Calculations on triclinic Li₄Ga₄S₄TeSe₃ (P1, No. 1) with B3LYP+SOC (remark: doubtful: it includes the strain energy of another functional's geometry) yield a mixing energy relative to LiGaSTe and LiGaSSe in the Cc structure of 5.563 meV per atom.